r²SCAN on HSE06 geometries gives Ga on Si's site next to P on Si's site in α-quartz SiO2 (P3221) (charge -1, spin 1/2, about C1 symmetry, nucleus: O with 1 Si at 1.61 Å and 1 P at 1.70 Å, 1.7 Å from the atom with the most spin) (remark: this charge is never the stable one; in a test radical the isotropic part was over 25% off the all-electron value) an isotropic ¹⁷O hyperfine coupling a of -164 MHz and an axial ¹⁷O hyperfine coupling b (A∥ = a + 2b) of -27.9 MHz.

HSE06 gives nickel substituting for hafnium in monoclinic hafnium(IV) oxide (P21/c) (charge +1, spin 1/2, about C1 symmetry, nucleus: O with 3 Hf at 2.04 to 2.17 Å, 2.79 Å from the atom with the most spin) (remark: a lower, rearranged state exists; the ground state is unsure) an isotropic ¹⁷O hyperfine coupling a of -6.83 MHz, an axial ¹⁷O hyperfine coupling b (A∥ = a + 2b) of -5.83 MHz, a quadrupole coupling eQVzz/h of ¹⁷O of 1.23 MHz, a field-gradient asymmetry η of 0.66, a net spin on the atom (in its Voronoi cell) of 0.031 electrons and a net s spin on the atom (in its PAW sphere) of 0.001 electrons.